Computed values

PBEsol ΔSCF on r2SCAN geometries gives a native C interstitial paired with an O interstitial in 4H-SiC (P63mc, #186) (4H polytype, charge +2, on the C site with 4 Si at 1.88 to 1.90 Å, atom: Si with 1 O at 1.67 Å and 3 C at 1.83 to 1.87 Å, 1.7 Å from the defect) (remark: such values missed their lab check; the frozen core may make Si's shifts 10 to 20% too large) a Si 2p core-level shift relative to the same site in the perfect crystal of 1.37 eV and a Si 2p core-level binding energy shift relative to the average over Si sites in the perfect crystal of 1.39 eV.

PBEsol ΔSCF on r2SCAN geometries predicts that a missing O atom in HfSiO4 (I41/amd, #141) (charge 0, atom: Si with 3 O at 1.68 Å, 1.4 Å from the defect) (remark: such values missed their lab check; the frozen core may make Si's shifts 10 to 20% too large) has a Si 2p XPS chemical shift relative to the defect-free host of -1.04 eV.